With r²SCAN, we obtain for zinc-blende beryllium monosulfide a Frohlich binding (hole) of 58 meV and a Frohlich binding (electron) of 41 meV.

With r²SCAN, we obtain for Li7NbO6 [R3] a Frohlich binding (hole) of 367 meV and a Frohlich binding (electron) of 498 meV.